{"compound": "GeBi3SbTe7", "space_group": "P3m1", "system": "at 2 GPa", "method": "DFT-LDA", "remark": "doubtful: the gap is so narrow that the bands may be inverted", "hole mass (harmonic mean over directions) [m_e]": 0.038}
{"compound": "Na2TaNbO6", "space_group": "Fm-3m, #225", "system": "[110] axis strained uniaxially by -1%", "method": "GGA-PBEsol", "remark": "doubtful", "hole mass (harmonic mean over directions) [m_e]": 1.598}
{"compound": "InGa4AlN6", "space_group": "Cm", "method": "GGA-PBE", "hole mass (harmonic mean over directions) [m_e]": 0.431, "shear modulus (Hill average) [GPa]": 94.50, "Young's modulus (Hill average) [GPa]": 238.2, "Poisson's ratio (Hill average)": 0.261, "Vickers hardness (empirical estimate) [GPa]": 14.27}
{"compound": "NbWS2Se2", "system": "sheet, +1.5% in-plane biaxial strain", "method": "GGA-PBE", "work function [eV]": 5.63}
{"compound": "CrWMo2O12", "space_group": "Imm2, #44", "method": "DFT-LDA", "density [g/cm³]": 4.877, "mean distance to the nearest neighbour [Å]": 1.760, "lattice constant a [Å]": 7.305, "lattice constant b [Å]": 7.337, "lattice constant c [Å]": 7.874, "mean distance from the Cr site to its 6 nearest neighbours [Å]": 1.830}
{"compound": "ZrTiSi4", "space_group": "C2/m, #12", "system": "under biaxial strain of +1.6% in the (100) plane", "method": "vdW-DF-cx", "density of states within about 0.4 eV of the Fermi level [states/eV per atom]": 0.281}
{"compound": "In3Te2S", "space_group": "P-3m1", "method": "MACE-MPA-0 (machine-learned potential)", "volume [Å³ per atom]": 28.3}
{"compound": "HfWO4", "space_group": "Pc, #7", "method": "PET-MAD-S 1.6 (machine-learned potential)", "remark": "without LO-TO splitting", "top optical phonon [cm⁻¹]": 688}